First-principles data

| Compound | Symmetry | Case | Functional | Mean density of states in a window of roughly ±0.4 eV centred on EF [states/eV per atom] |
|---|---|---|---|---|
| MgNiSn2 | Cmmm, #65 | - | HSE06 | 0.273 |
| Ag7Cu | Cmmm | neutral Cu vacancy, 32-atom cell | HSE06 | 0.217 |